First-principles data

formula	space group	case	method	conduction band minimum below the vacuum level [eV]
LuBiO4(010) slab	C2/c, #15	t_film = 16.4 Å	PBEsol	6.47
YAgS2(100) slab	C2/m, #12	t_film = 13.0 Å	r2SCAN+D3(BJ)-ATM+SOC	2.65